Calculated properties

When Mn3Fe in Cmmm is calculated with r2SCAN with spin–orbit coupling, the MCA constant is 0.38 MJ/m³. When Fe2ZrGa in Pmma is calculated with r2SCAN with spin–orbit coupling, the MCA constant is 0.60 MJ/m³ and the magnetocrystalline anisotropy (MCA) is 0.11 meV per magnetic atom.